## antipolar orthorhombic (Pbca) ZrO2 with Sn on 12.5% of the cation sites, stress-free, one quasi-random Zr28Sn4O64 cell
DFT (r2SCAN) results
remark: not checked against measurements
short lattice constant of the pseudocubic cell: 5.041 angstrom
pseudocubic lattice parameter bpc, with apc ≤ bpc ≤ cpc: 5.093 angstrom
length of the longest pseudocubic cell edge: 5.259 angstrom

## tetragonal ZrO2:In,Ta (P42/nmc, 3.12% In and 3.12% Ta relative to all cations), 0 GPa, Zr30InTaO64 quasirandom supercell, single configuration
DFT (r2SCAN) results
remark: not checked against measurements
short lattice constant of the pseudocubic cell: 5.091 angstrom
pseudocubic lattice parameter bpc, with apc ≤ bpc ≤ cpc: 5.092 angstrom
length of the longest pseudocubic cell edge: 5.237 angstrom

## m-phase ZrO2 with P21/c symmetry, epitaxially strained to the (101) plane of the polar phase at -3% biaxial strain, in its own lowest-energy orientation
DFT-PBEsol results
remark: not checked against measurements; the monoclinic phase is strongly distorted
short lattice constant of the pseudocubic cell: 4.899 angstrom
pseudocubic lattice parameter bpc, with apc ≤ bpc ≤ cpc: 5.223 angstrom
length of the longest pseudocubic cell edge: 5.469 angstrom

## antipolar orthorhombic (Pbca) Hf0.5Zr0.5O2 with Sc on 6.25% of the cation sites and compensating vacancies on 1.56% of the O sites, clamped to the polar phase's (111) plane at 0% biaxial strain, in its own lowest orientation, one quasi-random Hf15Zr15Sc2O63 cell
r²SCAN+rVV10 results
remark: not checked against measurements
short lattice constant of the pseudocubic cell: 5.017 angstrom
pseudocubic lattice parameter bpc, with apc ≤ bpc ≤ cpc: 5.085 angstrom
length of the longest pseudocubic cell edge: 5.231 angstrom

## tetragonal (P42/nmc) Hf0.5Zr0.5O2 with Gd on 6.25% of the cation sites and compensating vacancies on 1.56% of the O sites, clamped to the polar phase's (111) plane at 0% biaxial strain, in its own lowest orientation, one quasi-random Hf15Zr15Gd2O63 cell
r²SCAN+rVV10 results
remark: not checked against measurements; the tetragonal cell is distorted, and is tetragonal only on average
short lattice constant of the pseudocubic cell: 5.106 angstrom
pseudocubic lattice parameter bpc, with apc ≤ bpc ≤ cpc: 5.125 angstrom
length of the longest pseudocubic cell edge: 5.162 angstrom

## Ti-doped tetragonal ZrO2 (P42/nmc) with 12.5% of the cation sites substituted, film constrained in plane to the (111) net of the polar phase, biaxially strained by +2%, own lowest-energy orientation, alloy modeled by one Zr28Ti4O64 SQS
DFT (r2SCAN) results
remark: not checked against measurements; the tetragonal cell is distorted, and is tetragonal only on average
short lattice constant of the pseudocubic cell: 5.072 angstrom
pseudocubic lattice parameter bpc, with apc ≤ bpc ≤ cpc: 5.103 angstrom
length of the longest pseudocubic cell edge: 5.314 angstrom

## Gd-doped monoclinic Hf0.5Zr0.5O2 (P21/c) with Gd on 12.5% of cation sites and charge-compensating vacancies on 3.12% of O sites, film constrained in plane to the (001) net of the polar phase, biaxially strained by 0%, own lowest-energy orientation, alloy modeled by one Hf14Zr14Gd4O62 SQS
DFT (LDA) results
remark: not checked against measurements
short lattice constant of the pseudocubic cell: 5.044 angstrom
pseudocubic lattice parameter bpc, with apc ≤ bpc ≤ cpc: 5.206 angstrom
length of the longest pseudocubic cell edge: 5.270 angstrom

## Al-doped tetragonal (P42/nmc) ZrO2 with Al on 6.25% of cation sites and compensating vacancies on 1.56% of O sites, film constrained in plane to the (001) net of the polar phase, biaxially strained by -1%, own lowest-energy orientation, alloy modeled by one Zr30Al2O63 SQS
DFT-PBEsol results
remark: not checked against measurements
short lattice constant of the pseudocubic cell: 4.983 angstrom
pseudocubic lattice parameter bpc, with apc ≤ bpc ≤ cpc: 5.075 angstrom
length of the longest pseudocubic cell edge: 5.188 angstrom